tetragonal Al3Hf (space group #139) (Al-rich by 0.2 at.%, D0_22 phase) was studied in r2SCAN + dilute-defect thermodynamics (remark: this method missed its lab check on diffusion in compounds; a lower path may exist), where its effective activation energy for Hf interstitial-mediated diffusion in the basal plane at 300 °C (formation + migration) equals 5.07 eV.